| compound | method | result |
|---|---|---|
| (2/3 CN + 1/3 Cl)/3C-SiC(111) (C face) | DFT (PBEsol) | grafting energy 0.959 eV per site |
| ⅓ Cl + ⅓ F + ⅓ H on diamond (111) at +3% strain | LDA | grafting energy 0.705 eV per site; ionisation potential 6.31 eV; electron affinity 2.39 eV |
| silicon (111) surface strained by −2% with hydrogen on two-thirds of its sites and chlorine on the rest | DFT (PBEsol) | grafting energy -0.235 eV per site |
| germanium (111) surface strained by −1% with hydrogen on two-thirds of its sites and antimony on the rest | LDA | grafting energy -0.185 eV per site |
| ⅓ CH3 + ⅓ F + ⅓ H on Si(111) at +2% strain | DFT (PBEsol) | grafting energy -0.199 eV per site |
| Br on the Si face of 3C-SiC(111) at −1.3% strain | DFT (PBEsol) | grafting energy 0.259 eV per site |
| ⅔ H + ⅓ SH on Si(111) at −2% strain | DFT (PBEsol) | grafting energy -0.144 eV per site |